First-principles data

When CdFe$_2$S$_4$ [P$\bar{3}$m1, trigonal] is calculated with r2SCAN+rVV10, the net moment is 0.00 μB per atom.
When FeMnRu$_2$ [Ama2, orthorhombic] is calculated with DFT (r2SCAN), the density is 9.89 g/cm³, the energy above competing phases is 62 meV/atom, the cohesive energy is 5.12 eV/atom and the states at Fermi level is 0.62 per eV per atom.
In experiments on CuSe (P63/mmc), the density is 6 g/cm³ and the cohesive energy is 603 kJ/mol, or 3.12 eV per atom (heats of formation). We ran r2SCAN+rVV10 on copper monoselenide [P4/nmm, tetragonal] (no spin) and found that its density is 6.28 g/cm³, its cohesive energy is 3.54 eV/atom and its states at Fermi level is 0.677 per eV per atom.
When Ge$_3$MoO$_9$ [P1, triclinic] is calculated with DFT (r2SCAN), the density is 4.86 g/cm³ and the cohesive energy is 5.07 eV/atom.
When Zr2I3Br [Pmn21] is calculated with diffusion Monte Carlo on cohesion (with LDA's fixed nodes), the cohesive energy by diffusion Monte Carlo is 4.05 eV per atom.
When Mg$_8$O$_9$V [P$\bar{3}$1m, trigonal] is calculated with hybrid DFT (HSE06), the calculated band gap is 3.43 eV.
When the (111) facet of NbRh$_3$ [Pm$\bar{3}$m, cubic] is calculated with DFT (r2SCAN), the surface energy is 2.53 J/m².
When BCFeLu [Pmc2$_1$, orthorhombic] is calculated with DFT (r2SCAN), the bulk modulus is 148 GPa.